L10 NiPd; EAM (force field); elastic constant C44: 79.20 GPa; Poisson's ratio (Hill average): 0.356; longitudinal speed of sound in a polycrystal: 4.601 km/s; transverse speed of sound in a polycrystal: 2.176 km/s; elastic Debye temperature: 309.0 K
cadmium metatantalate (CdTa$_{2}$O$_{6}$) [No. 136]; MACE-MPA-0 (machine-learned potential); elastic constant C44: 51.88 GPa; Poisson's ratio (Hill average): 0.324; longitudinal speed of sound in a polycrystal: 5.804 km/s; transverse speed of sound in a polycrystal: 2.962 km/s; elastic Debye temperature: 421.9 K
Al$_{3}$MnNi$_{2}$Y$_{3}$ [No. 189]; SevenNet-0 (machine-learned potential); elastic constant C44: 36.03 GPa; Poisson's ratio (Hill average): 0.370; longitudinal speed of sound in a polycrystal: 4.516 km/s; transverse speed of sound in a polycrystal: 2.051 km/s; elastic Debye temperature: 260.9 K
Ag$_{2}$P$_{4}$Sr$_{3}$Zn$_{2}$ [No. 164]; PET-OMat-S (machine-learned potential); elastic constant C44: 30.80 GPa; Poisson's ratio (Hill average): 0.247; longitudinal speed of sound in a polycrystal: 4.632 km/s; transverse speed of sound in a polycrystal: 2.684 km/s; elastic Debye temperature: 313.1 K
Co$_{4}$MnS$_{8}$V [No. 160]; PET-OMat-S (machine-learned potential); elastic constant C44: 41.72 GPa; Poisson's ratio (Hill average): 0.289; longitudinal speed of sound in a polycrystal: 5.742 km/s; transverse speed of sound in a polycrystal: 3.130 km/s; elastic Debye temperature: 421.7 K
Ba$_{2}$O$_{6}$SnTi [No. 123], on the lattice of Ba2ZrSnO6; PET-MAD-S 1.6+D3(BJ) (machine-learned potential); elastic constant C44: 99.93 GPa; Poisson's ratio (Hill average): 0.196; longitudinal speed of sound in a polycrystal: 6.191 km/s; transverse speed of sound in a polycrystal: 3.806 km/s; elastic Debye temperature: 514.4 K
Al$_{2}$CCd [No. 194]; MACE-MPA-0 (machine-learned potential); elastic constant C44: 12.32 GPa; Poisson's ratio (Hill average): 0.347; longitudinal speed of sound in a polycrystal: 5.028 km/s; transverse speed of sound in a polycrystal: 2.435 km/s; elastic Debye temperature: 332.5 K
BaGeIrO$_{6}$ [No. 149]; MACE-MPA-0 (machine-learned potential); elastic constant C44: 30.59 GPa; Poisson's ratio (Hill average): 0.341; longitudinal speed of sound in a polycrystal: 4.600 km/s; transverse speed of sound in a polycrystal: 2.260 km/s; elastic Debye temperature: 304.6 K
sodium hexafluorohafnate(IV) (Na$_{2}$HfF$_{6}$) [No. 162]; DFT-PBEsol; elastic constant C44: 35.43 GPa; Poisson's ratio (Hill average): 0.276; longitudinal speed of sound in a polycrystal: 4.112 km/s; transverse speed of sound in a polycrystal: 2.286 km/s; elastic Debye temperature: 315.7 K
hafnium silicon selenide (HfSiSe) [No. 129]; DFT (r2SCAN) (remark: doubtful: it relaxed to a cell whose proportions differ from the given one's by over 8%); elastic constant C44: 44.55 GPa; Poisson's ratio (Hill average): 0.157; longitudinal speed of sound in a polycrystal: 3.725 km/s; transverse speed of sound in a polycrystal: 2.375 km/s; elastic Debye temperature: 290.2 K
NbCu2Al [P4/mmm]; DFT-PBEsol; elastic constant C44: 124.0 GPa; Poisson's ratio (Hill average): 0.326; longitudinal speed of sound in a polycrystal: 5.699 km/s; transverse speed of sound in a polycrystal: 2.894 km/s; elastic Debye temperature: 403.9 K
Y2SiCrO8 [I-4]; MACE-MPA-0 (machine-learned potential); elastic constant C44: 53.37 GPa; Poisson's ratio (Hill average): 0.323; longitudinal speed of sound in a polycrystal: 6.944 km/s; transverse speed of sound in a polycrystal: 3.552 km/s; elastic Debye temperature: 520.9 K